We ran vdW-DF on As$_{2}$BiCd$_{2}$O$_{10}$Sb (P1) (remark: doubtful: it includes the strain energy of another functional's geometry) and found that its excess enthalpy over a mechanical mixture of P$\bar{1}$ CdBiAsO$_{5}$ and P$\bar{1}$ CdSbAsO$_{5}$ is -1.928 meV/atom.